Within r2SCAN, CoPdSi4 (space group #166) is found to have a formation energy from the elements of -0.30 eV/atom.